## NbTe2I2 (C2/m)
HSE results
calculated least direct gap: 0.86 eV
calculated band gap with spin-orbit coupling: 0.75 eV

## NiIr7 (Fm-3m)
r²SCAN results
volume: 13.9 Å³ per atom

## Ca2Sb2O7 (Fd-3m)
r²SCAN results
shear modulus: 105 GPa
Young's modulus: 259 GPa

## NbP (110) surface (I4_1md)
r²SCAN results
surface energy: 2.30 J/m²

## WO3 (Amm2)
r²SCAN results
shear modulus: 69 GPa
Young's modulus: 182 GPa

## La5ON4 (I4/m)
r²SCAN+rVV10 results
shear modulus: 72 GPa
Young's modulus: 182 GPa

## Cs4Li3MgSbTe3 (C2/m)
HSE results
calculated least direct gap: 2.35 eV
calculated band gap with spin-orbit coupling: 2.10 eV

## Ti2TcFe (P4/mmm), spin polarisation off
r²SCAN results
density: 7.52 g/cm³
cohesive energy: 5.43 eV/atom
states at Fermi level: 0.665 per eV per atom

## Na3GeTe3 (P2_1/c)
r²SCAN+rVV10 results
calculated least direct gap: 1.62 eV

## BiCuPtS3 (P2_12_12_1)
HSE results
formation energy: -0.46 eV per atom

## PbTi2Si2O(PO4)6 (R-3)
r²SCAN+U+rVV10 results
volume: 14.2 Å³ per atom

## Na2Tl5Ag3Mg2Hg2S14 (011) surface (C222)
r²SCAN results
surface energy: 0.36 J/m²

## SrNd2Ga2O7 (P4_2/mnm)
r²SCAN results
remark: 4f moments left out
net magnetic moment: 0.00 μB per atom

## Li18CaMg2Hf6Zr6N24 (C2/m)
r²SCAN results
density: 5.92 g/cm³
energy above competing phases: 47 meV/atom
cohesive energy: 5.24 eV/atom

## MgHgSc2S4Cl2 (C2/m)
HSEsol results
net magnetic moment: 0.00 μB per atom

## FeRuGa6 (Cmmm)
r²SCAN results
calculated band gap: 0.50 eV

## Mn2SiO5 (Pnnm)
r²SCAN results
largest atomic moment: 3.21 μB
magnetisation: 0.00 T
lead of parallel spins over the best other order: -51 meV per magnetic atom

## Sc2PdSb2 (R3m), compare: mixture
BEEF-vdW results
formation energy in BEEF-vdW: -0.885 eV per atom
spread of the formation energy over BEEF-vdW's ensemble: 0.176 eV per atom
spread of the energy above the mixture of its competing phases: 9 meV per atom
share of the ensemble in which it lies below the mixture of its competing phases: 0.00 %

## Sr5Ta6O20 (P-1)
r²SCAN+rVV10 results
elongation of the equilibrium shape: 1.09
flatness of the equilibrium shape: 1.86
share of the equilibrium shape on its main form of face: 40 %
mean surface energy of the equilibrium shape: 1.05 J/m²
formation energy of a 5 nm particle: -3.224 eV per atom
sphericity of the equilibrium shape: 0.84

## Sr2Si3O8 (P2_1/c)
PBE0 results
volume: 14.8 Å³ per atom

## NaSrCaSiO4F (100) surface (P2_1/c)
r²SCAN results
surface energy: 0.76 J/m²

## NbO2 (P21/c)
r²SCAN results
density: 5.90 g/cm³
energy above competing phases: -22 meV/atom
cohesive energy: 6.83 eV/atom
measured: NbO2 (tetragonal, I41/a): density = 5.9 g/cm³ (theoretical density), cohesive energy = 6.9272 eV per atom (0 K)

## RbCu2TaS4 (C2/m)
r²SCAN results
shear modulus: 24 GPa
Young's modulus: 59 GPa

## CdF2·H2O (P2_1)
HSE results
calculated least direct gap: 5.85 eV
calculated band gap with spin-orbit coupling: 5.83 eV

## HgZn6BeTe8 (P-42m)
r²SCAN results
net magnetic moment: 0.00 μB per atom

## Sr2Mg3Se5 (R-3m)
a fit to the RPA's screening (on r²SCAN's bands) results
inverse range of the screening: 1.22 Å⁻¹

## Bi2CdO4 (C2/m)
r²SCAN+rVV10 results
density: 8.36 g/cm³
energy above competing phases: 85 meV/atom
cohesive energy: 3.80 eV/atom

## PrIrTe (110) surface (F-43m)
r²SCAN+rVV10 results
surface energy: 0.98 J/m²

## CdZn2Te3 (Cc)
r²SCAN+rVV10 results
formation energy: -0.52 eV per atom

## Zn8Ga3CrO8N4 (010) surface (P1)
r²SCAN results
surface energy: 1.20 J/m²

## BiSc3Ge6Te12 (10-1) surface (P-1)
r²SCAN results
surface energy: 0.23 J/m²

## Ca2Y2O5 (R-3m)
HSE results
calculated band gap: 5.51 eV